cubic diamond (C), selenium on a lattice site, net charge: +1, unpaired electrons: 1 | r2SCAN meta-GGA | distance between Se and its nearest C neighbour 1.79 Å | spring constant for stretching between selenium and the closest carbon atom 19.1 eV/Å² | Se–C distance (2nd to 3rd nearest C atoms) 1.80 Å | radial force constant kr between Se and each of the 2nd to 3rd closest neighbouring C atoms 13.2 eV/Å² | d(Se–C) for the 4th nearest C atom 1.84 Å | Se–C stretching force constant for the 4th nearest C atom 15.0 eV/Å²